Calculated properties

Crystal  Case  Functional  Remark  Energy relative to the wurtzite-type (B4) structure [meV per formula unit]
zinc blende AlN with Mg on 12.5% of the cation sites and W on 4.17% of the cation sites  stress-free, one quasi-random Al40Mg6W2N48 cell  DFT (LDA)  not checked against measurements  49.9